BaCuSb [P6̄m2, No. 187]
functional: r2SCAN+rVV10
formation energy per atom: -0.83 eV per atom

CuGe₁₃Si₁₇P [Pm, No. 6]
functional: r²SCAN
formation energy per atom: 0.04 eV per atom

Ag4Au8Si [Pmm2]
functional: r²SCAN
formation energy per atom: -0.01 eV per atom

BaNi₂Rh [Pmmn, No. 59]
functional: r²SCAN
formation energy per atom: -0.05 eV per atom

Cs₃Na₂PuBr₉ [P3̄m1, No. 164]
functional: r2SCAN+rVV10
formation energy per atom: -1.85 eV per atom

Sr3Sb4S9 [Pna21]
functional: r2SCAN+rVV10
formation energy per atom: -1.17 eV per atom

Y₃BiSb₂ [Immm, No. 71]
functional: r2SCAN+rVV10
formation energy per atom: -1.31 eV per atom

TaNb₁₂Pd₃ [Pmmm, No. 47]
functional: r²SCAN
formation energy per atom: -0.13 eV per atom

Na₃Y₂AcS₆ [C2/m, No. 12]
functional: r²SCAN
formation energy per atom: -2.12 eV per atom

Ca2MgAuN [P4/mmm]
functional: r²SCAN
formation energy per atom: -0.78 eV per atom

K₂Ta₂O₃F₆ [Pnma, No. 62]
functional: r²SCAN
formation energy per atom: -3.37 eV per atom

Sr₂ScTiO₆ [C2/m, No. 12]
functional: r²SCAN
formation energy per atom: -3.26 eV per atom

Ac₂ScInS₆ [P2₁/c, No. 14]
functional: r²SCAN
formation energy per atom: -2.04 eV per atom

FeIn₂TiO₆ [P1, No. 1]
functional: r2SCAN+U
formation energy per atom: -2.21 eV per atom

GaICl [C2/m, No. 12]
functional: r2SCAN+rVV10
formation energy per atom: -0.86 eV per atom

Ce2PrPm3N6 [C2/m]
functional: r²SCAN
formation energy per atom: -1.67 eV per atom

SrCa₂LaAu₄ [R3̄m, No. 166]
functional: r²SCAN
formation energy per atom: -0.82 eV per atom

Tl₂Zr₂S₅ [C2/c, No. 15]
functional: r2SCAN+rVV10
formation energy per atom: -1.32 eV per atom

SrRhBN [P4/nmm]
functional: r²SCAN
formation energy per atom: -0.93 eV per atom

Ba₂HfTiS₆ [R3̄m, No. 166]
functional: r²SCAN
formation energy per atom: -2.01 eV per atom

YAg4Al2 [I4/mmm]
functional: r²SCAN
formation energy per atom: -0.25 eV per atom

IrPdB [P21/m]
functional: r²SCAN
formation energy per atom: -0.28 eV per atom

Au₄Zn₂In [Cmcm, No. 63]
functional: r²SCAN
formation energy per atom: -0.14 eV per atom

Sc₂PtZn₃ [Fmmm, No. 69]
functional: r²SCAN
formation energy per atom: -0.67 eV per atom